We ran RPBE at r2SCAN's lattice on a N–Si defect pair (N_i–Si_Hf) in monoclinic HfO2 [P2_1/c] (charge +1, C1 symmetry, local vibrational mode: the highest of 4) (remark: its lab check passed, but had no case like this) and found that its harmonic wavenumber is 987 cm-1.
We ran r2SCAN+rVV10 on the band of the scissor of CH2 bonded to C and N (mixed with the antisymmetric deformation of CH3 bonded to C; the lower in wavenumber of 2 such; one mode per cell) at the reacting site before the step O-H* + O-Hf(NEtMe)3* → (O)2Hf(NEtMe)2* + HNEtMe (earlier: Hf(NEtMe)4 binds at O-H and loses NEtMe as HNEtMe) on a-SiO2 (4.1 OH/nm²) (cell area 1.5 nm²) (remark: such values missed their lab check in r2SCAN+rVV10; one small patch, and a learned potential made the glass) and found that its harmonic wavenumber is 1462 cm-1 and its harmonic wavenumber with D in place of H is 1060 cm-1.
When a Si interstitial in 4H-SiC [P6_3mc] (4H polytype, charge 0, Cs symmetry, local vibrational mode: the 4th highest of 4 found about its light atoms, mostly of atoms other than the defect's Si, in a phonon gap) is calculated with r²SCAN (remark: its lab check passed, but had no case like this; further local modes may be missing), the harmonic wavenumber is 682 cm-1 and the harmonic wavenumber (³⁰Si in place of ²⁸Si at the defect's Si) is 681 cm-1.
We ran r2SCAN+rVV10 on the band of the bend of SiH bonded to Ge and two Si (2 modes per cell) at the reacting site before the step H* + H* → H2(g) (at two bonded surface atoms (Ge-H and Ge-H)) on H-covered Si(110) (1.3 nm² cell) and found that its harmonic wavenumber (intensity-weighted mean) is 631 cm-1 and its harmonic wavenumber with D in place of H is 476 cm-1.
We ran PBEsol on the band of the rock of NH2 bonded to Al (mixed with the Al-N stretch of NH2 bonded to Al; motion of the slab's own bonds; 4 modes per cell) at the reacting site before the step N-H* + Hf(NEtMe)4 → N-Hf(NEtMe)3* + HNEtMe on AlN(10-10), with one NH2 on each top Al and one H on each top N (0.9 nm² cell) (remark: less sure, as it couples to atoms that were held) and found that its harmonic wavenumber (intensity-weighted mean) is 732 cm-1.
We ran PBEsol on the band of the skeletal bend at Ge bonded to three Ge and O (mixed with the Hf-O stretch of OH bonded to Ge and Hf; antisymmetric Hf-Cl stretch of Cl bonded to Hf; one mode per cell) at the reacting site after the step O-H* + HfCl4 → O-HfCl3* + HCl on Ge(100)-(2×1):H,OH (one of each per dimer, OH at the same end of every dimer in a row) (cell area 1.3 nm²) (remark: the product may have lower forms) and found that its harmonic wavenumber is 365 cm-1.
We ran ωB97X-D3(BJ) on gaseous SbO2Cl⁺ (doublet, cation of: chlorodioxoantimony) and found that its harmonic wavenumber (mode 1 of 6 in ascending order) is 139 cm-1, its harmonic wavenumber (mode 2 of 6 in ascending order) is 142 cm-1, its harmonic wavenumber (mode 3 of 6 in ascending order) is 164 cm-1, its harmonic wavenumber (mode 4 of 6 in ascending order) is 461 cm-1, its harmonic wavenumber (mode 5 of 6 in ascending order) is 688 cm-1 and its harmonic wavenumber (mode 6 of 6 in ascending order) is 930 cm-1.
We ran HSE06 at r2SCAN's lattice on a vacancy–B defect pair (v_O–B_Mg) in MgO [Fm-3m] (charge +3, Cs symmetry, local vibrational mode: the 2nd highest of 4) (remark: its lab check passed, but had no case like this) and found that its harmonic wavenumber is 1178 cm-1.
When a H–C defect pair (H_i–C_Al) in α-Al2O3 [R-3c] (charge +2, C1 symmetry, local vibrational mode: the highest of 6, mainly a stretch of O-H) is calculated with RPBE at r2SCAN's lattice (remark: may depend on the cell's size and k-points; rough, as the stretch pulls hard on its neighbours), the harmonic wavenumber is 2730 cm-1.
We ran PBEsol on the band of the O-H stretch of hydrogen-bonded OH bonded to Si (mixed with the N-H stretch of hydrogen-bonded NH bonded to two Si; the lower in wavenumber of 2 such; one mode per cell) on a-Si2N2O surface (1.7 NH2 nm⁻², 3.4 OH nm⁻², 3.4 NH nm⁻²) (cell area 1.2 nm²) (remark: such values missed their lab check in r2SCAN+rVV10; one small patch, and a learned potential made the glass) and found that its harmonic wavenumber is 3315 cm-1.
When gaseous AlOCl (name: chlorooxoaluminium) is calculated with ωB97X-D3(BJ), the harmonic wavenumber (mode 1 of 4 in ascending order) is 188 cm-1, the harmonic wavenumber (mode 2 of 4 in ascending order) is 189 cm-1, the harmonic wavenumber (mode 3 of 4 in ascending order) is 505 cm-1 and the harmonic wavenumber (mode 4 of 4 in ascending order) is 1153 cm-1.
When the band of the Si-C stretch of CH3 bonded to Si (mixed with the skeletal bend at Si bonded to C and three N; rock of CH3 bonded to Si; the lower in wavenumber of 2 such; one mode per cell) at the reacting site after the step N-H* + SiMe2(NMe2)2 → N-SiMe(NMe2)2* + CH4 on β-Si3N4(0001) (NH2: 6.0 nm⁻², NH: 6.0 nm⁻²) (cell area 1.5 nm²) is calculated with PBEsol (remark: such values missed their lab check in r2SCAN+rVV10; the product may have lower forms), the harmonic wavenumber is 700 cm-1.